| Formula | Space group | System | Method | Result |
|---|---|---|---|---|
| Al2BP2As | P3m1 | - | TPSS | hole effective mass mh* harmonically averaged over directions 0.281 m₀ |
| (010)-oriented Sn2Al2GaRhSc3 surface | Amm2 | 12.0 Å film | HSE06 hybrid DFT | work function 3.75 eV |